First-principles data

| compound | system | method | remark | result |
|---|---|---|---|---|
| GaAs | As monovacancy paired with Zn substituting for Ga, charge 0, atom: As with 1 Zn at 2.38 Å and 3 Ga at 2.43 to 2.45 Å, 2.4 Å from the defect | HSE06 ΔSCF on r2SCAN geometries | such values missed their lab check; one k-point can split like atoms by about 0.3 eV | ΔEB(As 3d) relative to the perfect crystal -0.24 eV |
| Al2O3/Ga-terminated GaAs(001) | As atom (bonded to 3 Ga at 2.37 to 2.46 Å and 1 Mg at 2.50 Å; bonded to the added Mg; 2.2 Å into the GaAs from the interface) at a Ga dangling bond (backed by two As and one O) with Mg in place of the Ga (charge 0; at the interface) in a stack | HSE06 ΔSCF | atoms' shifts narrowly missed their lab check; one small model of the interface; includes a wider rearrangement of the stack; atoms move off their sites; the defect has rebonded away from its first site | As 3d core-level shift relative to the mean binding energy inside defect-free GaAs -0.67 eV |